| formula | theory | remark | result |
|---|---|---|---|
| P63/mmc Ti3Al(10-10) on Fm-3m CaO(100) | r²SCAN+rVV10 | this method failed a lab check: work of separation | work of separation 1.44 J/m² |
| gallium antimonide (110) grown on potassium bismuthide (0001), lattice match 2 | r²SCAN+rVV10 | - | work of separation 0.307 J/m²; closest atomic contact across the interface 3.37 Å; interface dipole 1.68 eV |
| P-3m1 HfTe2(0001) on F-43m BeTe(110) | r²SCAN+rVV10 | this method failed a lab check: work of separation | work of separation 0.195 J/m² |
| cadmium chloride (0001) grown on beryllium telluride (110) | r²SCAN+rVV10 | - | work of separation 0.149 J/m²; closest atomic contact across the interface 3.62 Å; interface dipole 0.0235 eV |
| SrMg2N2(0001) grown on zirconium germanate (112) | r²SCAN+rVV10 | - | work of separation 2.32 J/m²; closest atomic contact across the interface 1.86 Å; interface dipole -2.92 eV |
| titanium(10-11) grown on zinc tin arsenide (110) | r²SCAN+rVV10 | this method failed a lab check: work of separation | work of separation 2.92 J/m² |
| lithium telluride (110) grown on CdZnTe2(100) [zincblende (110)] | r²SCAN+rVV10 | - | work of separation 0.780 J/m²; closest atomic contact across the interface 2.78 Å; interface dipole -0.539 eV |
| Pm-3m KMgF3(100) on P4/nmm LaCuOS(102), fit 2 | r²SCAN+rVV10 | - | work of separation 0.917 J/m²; closest atomic contact across the interface 2.02 Å; interface dipole 0.0191 eV |
| aluminum(111) grown on rubidium bromide (100) | r²SCAN+rVV10 | this method failed a lab check: work of separation | work of separation 0.266 J/m² |
| indium(101) grown on barium fluoride (111) | r²SCAN+rVV10 | this method failed a lab check: work of separation | work of separation 0.324 J/m² |
| scandium digermanide (010) grown on cubic zinc sulfide (100) | r²SCAN+rVV10 | this method failed a lab check: work of separation | work of separation 1.56 J/m² |
| vanadium nitride (100) grown on strontium oxide (100) | r²SCAN+rVV10 | this method failed a lab check: work of separation | work of separation 0.681 J/m² |
| potassium bromide (100) grown on silver thiophosphate (100) | r²SCAN+rVV10 | - | work of separation 0.314 J/m²; closest atomic contact across the interface 2.65 Å; interface dipole -0.940 eV |
| silicon ditelluride (10-10) grown on gallium phosphide (111)B | r²SCAN+rVV10 | this method failed a lab check: work of separation | work of separation 1.27 J/m² |
| calcium fluoride (111) grown on zirconium silicate (100) | r²SCAN+rVV10 | - | work of separation 1.21 J/m²; closest atomic contact across the interface 2.03 Å; interface dipole -0.800 eV |
| platinum(110) grown on mercuric fluoride (110) | r²SCAN+rVV10 | this method failed a lab check: work of separation | work of separation 1.70 J/m² |